First-principles data

Compound & Space group & System & Method & Remark & ΔEf [eV] \\
\hline
Mg2Pt4AlSi3 & P-4m2 & neutral Pt vacancy (site 1 of 3), 40-atom cell, from the pure elements & r2SCAN+SOC & doubtful: it includes the strain energy of another functional's geometry & 1.8 \\
monoclinic Au2CuSn4 intermetallic & C2/m, no. 12 & neutral Cu(Sn) (5-fold site), 28-atom simulation cell, with respect to the elemental phases & PET-OMat-S (machine-learned potential) & - & 0.9 \\